DFT results

Ge<sub>3</sub>Te<sub>4</sub> (space group R-3m), ultrathin sheet, 2 monolayers
functional: DFT (LDA)
remark: doubtful
average DOS within approximately ±0.2 eV of the Fermi level: 0.619 states/eV per atom

Sc4NiCu2Ga (space group R-3m), neutral Ni-on-Ga antisite, 32-atom cell
functional: r2SCAN+rVV10
average DOS within approximately ±0.4 eV of the Fermi level: 0.638 states/eV per atom